First-principles data

| compound | symmetry | functional | site moments (Np) [μB] |
|---|---|---|---|
| KTlNpCl6 | P-31c | r2SCAN+rVV10 | 2.86 |